DFT results

| Compound | Symmetry | Case | Method | Remark | Result |
|---|---|---|---|---|---|
| ZrMnFe | Cmcm | - | r²SCAN | - | enthalpy of formation -0.11 eV/atom |
| NaLi$_3$SiO$_4$ | I4/m | - | r²SCAN | - | calculated energy gap 5.31 eV |
| VIn$_7$Ga$_8$Sb$_{16}$ | I-42m | - | HSE | - | calculated energy gap 0.88 eV |
| post-perovskite MgGeO3 | Cmcm | (001) surface, atoms: as cut | band alignment in G0W0 (on r2SCAN's bands) | from the mean of two faces 2.4 eV apart | quasiparticle ionisation energy (IE) from G_0W_0 7.34 eV; G0W0 electron affinity 1.69 eV |